Simulation summary

Crystal, Space group, Case, Method, Remark, Seebeck coefficient at 900 K and a carrier concentration of 1e+18 cm⁻³ [uV/K], Seebeck coefficient at 900 K and a carrier concentration of 1e+19 cm⁻³ [uV/K], Seebeck coefficient at 900 K and a carrier concentration of 1e+20 cm⁻³ [uV/K], Seebeck coefficient at 900 K and a carrier concentration of 1e+21 cm⁻³ [uV/K]
AsRhS₄, #12, n-type carriers, r²SCAN + spin-orbit coupling, "The undoped crystal's own electrons and holes change the coefficient by 10 μV/K or more up to 10¹⁹ per cm³ at 900 K, and the second set's often at heavier doping and lower temperature too. Those values hang on the gap, and on giving electrons and holes the same relaxation time. r2SCAN usually makes a gap too narrow. HSE06 gives these bands a gap of 1.41 eV", -173, -482, -332, -176